pristine (0001) facet of α-phase Al2O3, C atom (bonded to 3 H and O; one of 4 alike) of intact adsorbed Ti(OMe)4, adsorbed at an areal density of 0.73/nm² | r2SCAN on r2SCAN+rVV10 geometries | atoms-in-molecules (AIM) charge on C in the ground state: 0.47 e | atoms-in-molecules (AIM) charge on C with the core vacancy present and its charge counted: -0.58 e | extra electrons in the adsorbate's Bader volumes with the core hole relative to the ground state (overestimate of charge transfer): 0.16 | range of initial-state C 1s core-level shifts among like atoms (max − min): 0.16 eV
ZnO, Ag_{Zn}-N_{O}, charge +1, spin 1/2, about Cs symmetry, nucleus: O with 4 Zn at 1.95 to 1.99 Å, 4.78 Å from the atom with the most spin, mean of 2 alike | r2SCAN on HSE06 geometries (remark: this charge is never the stable one; the ground state is unsure; in a test radical the isotropic part was over 25% off the all-electron value) | ¹⁷O Fermi contact term: 4.25 MHz | axial component of the ¹⁷O hyperfine tensor, (A∥ − A_iso)/2: 1.60 MHz
cubic C (space group Fd-3m), Na on an interstitial site at the Shockley partial with a 30° angle between Burgers vector and dislocation line, Burgers vector 1/6⟨112⟩, line along ⟨110⟩, glide plane (111), core structure: glide set, with its core atoms paired along the line, one defect per 10.1 Å of line | DFT (r2SCAN) (remark: this method missed its lab check in Si) | defect–dislocation binding energy for q = +1, positive for attraction: 9.10 eV | defect–dislocation binding energy for q = 0, positive for attraction: 9.49 eV | defect–dislocation binding energy for q = -1, positive for attraction: 9.62 eV
HfO2 in the monoclinic P21/c phase with cation-site fractions of 6.25% Al and 6.25% Gd and a compensating O-site vacancy fraction of 3.12%, no applied stress, one SQS realization with cell contents Hf28Al2Gd2O62 | r2SCAN+rVV10 | effective coordination number of Al: 5.1 | d_mean(Al), bond length: 1.915 Å | effective coordination number of Hf: 6.4 | d_mean(Hf), bond length: 2.111 Å | effective coordination number of Gd: 6.5 | d_mean(Gd), bond length: 2.311 Å
bixbyite In2O3, Mg_{In}-N_{O}, q = +2, S = 1, 6-coordinate In site, mean In–O distance 2.19 Å, near-C1 symmetry | PBEsol on HSE06 geometries (remark: such values missed their lab check; not corrected for spin contamination) | spin-spin contribution to the zero-field splitting D: 28855 MHz | magnitude of the spin-spin contribution to the fine-structure parameter E: 211 MHz
GeS2 glass, reaction Ge-S + HBr → Ge-Br + H-S of one molecule with one Ge-S bond, product of attack on a representative 2.27 Å Ge–S bond, attacked Ge initially coordinated by 4 S, leaving S by 2 Ge at 82° to that bond | r2SCAN+rVV10 (remark: a learned potential made the glass) | interatomic distance from the attacked Ge center to the leaving-group S: 4.05 Å | Ge–Br distance (attacked atom to the molecule's Br): 2.39 Å | d(Br_molecule–H_transferred): 4.48 Å | distance of the transferred hydrogen atom from the leaving sulfur atom: 1.35 Å
Pd at the Σ7 (21-30)[0001] symmetric tilt grain boundary in hcp Ru, one solute atom per 0.61 nm² | DFT (r2SCAN) (remark: not checked against measurements; the host has moments that may be an artifact) | E_seg^FS (substitutional site in bulk Ru → as-cleaved surface site, negative = bound): -1.02 eV
fluorinated monoclinic HfO2(-111), with 18.3 F per nm², surface F atom (bonded to Hf, and to Al of the adsorbate; 0.4 Å below the adsorbate-free surface's top heavy atom) beside reacted AlHMe2 (split into CH3Al (on F) and CH4 (with no bond to the surface)), coverage 0.76 per nm² | r2SCAN ΔSCF on r2SCAN+rVV10 geometries (remark: its lab check passed, but had no case like this; the surface is metastable, as it has a lower form; other products may be lower; less sure, as electrons probably drifted into a level that the hole pulls down) | F 1s core ionization energy (relative to the vacuum level of the surface with no adsorbate, calibrated using one experimental peak): 693.30 eV